Q: What does r2SCAN+rVV10 give for the LuPS4(010) surface (#14) (terminated by a half-occupied layer of S, with a half-occupied layer of S, Lu, PS, 2 S, PS, Lu, 2 S, 2 S and Lu beneath, from the bulk band edges)?
A: The valence band maximum below the vacuum level is 6.8 eV.

Q: What does r2SCAN give for the (10-11) surface of Ba3V2O3S4 (P63) (ending in BaS over S, from the bulk band edges)?
A: The valence band maximum below the vacuum level is 3.8 eV.

Q: What does r2SCAN give for the MgZn2S3(100) surface (#36) (ZnS-terminated, with MgS beneath, from the bulk band edges)?
A: The valence band maximum below the vacuum level is 6.7 eV.

Task: estimate the r2SCAN result for the (101) surface of BaBi2Ta2O9 (I4/mmm) (ending in half a plane of O over TaO, O and O, from the bulk band edges).
Answer: valence band maximum below the vacuum level 6.2 eV

Task: estimate the HSE06 result for the LaSiO3F(10-10) surface (#190) (terminated by 2 O, with 2 La beneath, from the bulk band edges).
Answer: valence band maximum below the vacuum level 6.9 eV

Q: What does r2SCAN give for the Cu2GeTeS2(110) surface (#44) (terminated by a half-occupied layer of Te, with Cu beneath, from the bulk band edges)?
A: The valence band maximum below the vacuum level is 5.3 eV.

Q: What does r2SCAN+rVV10 give for the BaGa2Se4(010) surface (#66) (terminated by a half-occupied layer of Ba, with Se beneath, from the bulk band edges)?
A: The valence band maximum below the vacuum level is 4.2 eV.

Q: What does HSE06 give for the Zn2Ge3O8(110) surface (#212) (terminated by a half-occupied layer of Ge4O4, with 2 O beneath, from the bulk band edges)?
A: The valence band maximum below the vacuum level is 8.5 eV.

Task: estimate the HSE06 result for the K2NaNiF6(100) surface (#139) (terminated by 2 F, with K2NaNiF2 beneath, from the bulk band edges).
Answer: valence band maximum below the vacuum level 8.4 eV

Task: estimate the r2SCAN result for the monoclinic AgO(001) surface (O-terminated, with 2 Ag beneath, from the bulk band edges).
Answer: valence band maximum below the vacuum level 5.9 eV

Q: What does HSE06 give for the (110) surface of Rb2S3 (Cmc21) (ending in Rb over S and S, from the bulk band edges)?
A: The valence band maximum below the vacuum level is 4.2 eV.

Task: estimate the r2SCAN result for the (110) surface of blossite (Cu2V2O7) (terminated by 3 O (out of CuVO4), with CuVO (out of CuVO4) and V beneath, from the bulk band edges).
Answer: valence band maximum below the vacuum level 7.8 eV